First-principles data

DFT-r2SCAN gives La8Ir5Pt [I-4, No. 82] a zz component of the Pt electric-field-gradient tensor in its principal axis system of -24.4 ×10²¹ V/m² and a Pt quadrupolar asymmetry parameter η_Q of 0.00.
DFT-r2SCAN gives Ca5Si2P [I4/mcm] a formation energy per atom of -0.77 eV per atom.
DFT-r2SCAN predicts that Ca5Pt2Ga [I4/mcm] has a zz component of the Pt electric-field-gradient tensor in its principal axis system of -18.7 ×10²¹ V/m² and a Pt quadrupolar asymmetry parameter η_Q of 0.08.
DFT-r2SCAN gives CuP2O6 [C2/c] (at 300 K) an ω at 50% κ_ph accumulation (100 nm grains) of 85 cm-1 and an ω at 90% κ_ph accumulation (100 nm grains) of 298 cm-1.
r2SCAN + SOC predicts that hexagonal magnesium boronitride has a ratio of electrical conductivity to relaxation time at 900 K without doping of 0.00014 ×10¹⁸ per Ω m s.
DFT-r2SCAN predicts that non-crystalline Co43Fe23Y23P11 (remark: a learned potential made the glass; the density missed its lab check) has a mean coordination by solid-angle shells of 11.730 and a mean bond length by solid-angle shells of 2.761 Å.
DFT-r2SCAN gives the 193Ir Mössbauer spectrum of Ti2VIr [P42/mmc] an Ir quadrupole splitting of -0.70 mm/s, a zz component of the Ir electric-field-gradient tensor in its principal axis system of -4.24 ×10²¹ V/m² and an Ir quadrupolar asymmetry parameter η_Q of 0.65.
r2SCAN+U predicts that MnRhSbO6 [C2/c] has a magnetization of 0.36 T and a degree of spin polarisation at the Fermi energy of 100 %.